First-principles data

We ran HSE06@PBE on a sheet of Ga8Se5Te2S and found that its IP is 6.07 eV. We ran r2SCAN on a (11-20) film of GaAlSbBi (about 9 Å thick (on the ordered crystal's own axes), with As for the outermost Bi) and found that its IP is 4.92 eV. When BaBiO2Cl(100) surface (Cmcm) (t_film = 11.6 Å) is calculated with HSE06, the IP is 6.77 eV. We ran PBEsol on MgZn5O6(10-10) surface (P31m) (t_film = 9.7 Å) and found that its IP is 6.30 eV.